Computed values

Formula & Symmetry & experimental value & Method & Result \\
\hline
Y₂Mg₂O₅ (yttrium magnesium oxide) & #58 & - & r2SCAN+U & density 4.31 g/cm³ \\
aluminium phosphate & #2 & AlPO4 (berlinite, P3121): density 2.64 g/cm³ & r2SCAN+U+rVV10 & density 2.43 g/cm³ \\
Rh2Ir5Sn6Po2 & P-3m1 & - & r²SCAN & density 12.13 g/cm³; energy above competing phases 34 meV/atom; cohesive energy 4.93 eV/atom; states at Fermi level 0.47 per eV per atom \\
hafnium nitride & #194 & HfN (Fm-3m): density 14 g/cm³ (theoretical density); HfN (NaCl type, Fm-3m): cohesive energy 7.99 eV per atom & r²SCAN & density 13.75 g/cm³; energy above competing phases -61 meV/atom; cohesive energy 7.49 eV/atom; states at Fermi level 0.10 per eV per atom \\
YSGG & #157 & Y3Sc2Ga3O12 (garnet, Ia-3d): density 5.2 g/cm³ (single crystal, undoped) & r²SCAN & density 5.16 g/cm³; energy above competing phases 70 meV/atom; cohesive energy 6.34 eV/atom \\
BaY₂Hf₃Te₃ (barium yttrium hafnium telluride) & #139 & - & r²SCAN & density 7.87 g/cm³; energy above competing phases 165 meV/atom; cohesive energy 5.02 eV/atom; states at Fermi level 0.54 per eV per atom \\
CdAlSbTe & #31 & - & r2SCAN+rVV10 & density 5.10 g/cm³; cohesive energy 2.96 eV/atom \\
SZO & #62 & density 5.48 g/cm³ & r²SCAN & density 5.43 g/cm³; energy above competing phases -38 meV/atom; cohesive energy 6.79 eV/atom \\